| formula | functional | remark | energy of the substitutional P above the most stable state of P there [eV] | energy of the pair of substitutional P and a vacancy on Cu sites above the most stable state of P there [eV] | energy of the P interstitial or interstitialcy above the most stable state of P there [eV] |
|---|---|---|---|---|---|
| intragranular diffusion of P in bulk Cu | DFT (r2SCAN) | this method missed its lab check | 0.00 | 0.89 | 2.29 |